First-principles data

Formula & Space group & Method & Remark & Alloy formation enthalpy from the R3 parent compounds Bi$_2$MnFeO$_6$ and Sb$_2$MnFeO$_6$ [meV per atom] \\
\hline
BiSbMnFeO$_6$ & R3 & PET-OMat-S (machine-learned potential) & doubtful: the cell and its end members may not have kept one structure & 3.329 \\